Computed values

| formula | space group | case | theory | remark | result |
|---|---|---|---|---|---|
| Cd₂In₂O₅ | No. 160 | - | LAK | doubtful: it includes the strain energy of another functional's geometry | enthalpy of formation -1.67 eV atom⁻¹ |
| SnB2TiS6 | R-3 | +1% biaxial strain in the (0001) plane | DFT-HSE06 | without LO-TO splitting | top zone-centre optical mode 822 cm-1 |
| NaSrLaBr6 | P3 | - | DD-RSH-CAM | - | computed lowest direct band-gap energy E_dir 6.441 eV |
| In₄Al₂AsPSb₄ | No. 5 | - | DFT-HSE06 | - | computed bandgap energy 0.67 eV |